rev-vdW-DF2//r2SCAN+rVV10 predicts that the reaction O-H* + SiH3(NSi2H6) → O-SiH2(NSi2H6)* + H2 (first ligand exchange) on (101) face of α-cristobalite (SiO2) bearing 4.9 single silanols (≡Si–OH) per square nanometre (cell area 1.63 nm²) (remark: not checked against measurements) has an E(pre-reaction complex) − E(surface) − E(gas-phase reactant) of -0.52 eV, an energy of the separated products relative to the separated reactants of -1.39 eV and a reaction energy from isolated reactants to adsorbed products (before desorption) of -1.22 eV.